First-principles data

Within hybrid DFT (HSE06), DyCu4In in F-43m is found to have a density of states N(E) averaged over approximately EF ± 0.2 eV of 1.304 states/eV per atom and a degree of spin polarisation around EF of -98.39 %.